wurtzite GaN in P63mc, Ge on Ga's site next to Li on Ga's site, charge 0, spin 1/2, about Cs symmetry, nucleus: Li with 3 N at 1.95 to 2.01 Å, part of the defect, 2.43 Å from the atom with the most spin by HSE06 => contact hyperfine coupling to the lithium-7 nucleus -5.58 MHz, lithium-7 axial hyperfine parameter (A∥ − a_iso)/2 2.63 MHz, ⁷Li quadrupole coupling constant (QCC) -0.38 MHz, η 0.32, local spin population from Voronoi analysis 0.022 electrons, spin-up minus spin-down s occupation in the atom's PAW sphere -0.001 electrons
β-gallium oxide, Li-Li pair (Li_Ga–Liᵢ), charge 0, spin 1/2, on the Ga site with 4 O at a mean 1.84 Å, about C1 symmetry, nucleus: Li with 3 O at 1.79 to 1.95 Å, 1 Li at 2.24 Å and 1 Ga at 2.49 Å, part of the defect, 3.14 Å from the atom with the most spin by r²SCAN on HSE06 geometries (remark: a lower, rearranged state exists) => contact hyperfine coupling to the lithium-7 nucleus -0.04 MHz, lithium-7 axial hyperfine parameter (A∥ − a_iso)/2 0.69 MHz, local spin population from Voronoi analysis 0.000 electrons